DFT results

| Compound | Space group | Functional | θD from the mean sound velocity [K] |
|---|---|---|---|
| BaMg5Pt2 | Immm | DFT-PBEsol | 231.1 |
| Rb2WF4Cl2 | C2/m | DFT-PBEsol | 155.9 |
| In5P2As2Sb | Cm | MACE-MPA-0 (machine-learned potential) | 222.5 |
| Pt2Co3Cu3 | C222 | EAM (force field) | 299.1 |
| Li2PbMnCl6 | R-3 | DFT-r2SCAN | 226.3 |
| ScAlSe2Te | Imm2 | DFT-PBEsol | 262.1 |
| La2CrFeB8 | Amm2 | PET-OMat-S (machine-learned potential) | 704.1 |
| BaSI | C2/m | DFT-PBEsol | 149.7 |
| ordered Rb0.2K0.8F | C2/m | DFT-PBEsol | 300.5 |
| NaLiPbGeCl6 | R3 | PET-OMAD-S (machine-learned potential) | 152.9 |
| InGa5Sb3Bi3 | Pmm2 | PET-MAD-S 1.6 (machine-learned potential) | 205.0 |
| Lu2Rh5B4 | Fmmm | PET-OMAD-S (machine-learned potential) | 378.6 |
| Ba5SrZrO8 | Immm | DFT-r2SCAN | 344.1 |
| HfSb3 | Cmcm | DFT-r2SCAN | 260.6 |
| YSc2N | R-3m | DFT-PBEsol | 370.2 |
| Y2Cu2Ga | Cmmm | DFT-PBEsol | 263.1 |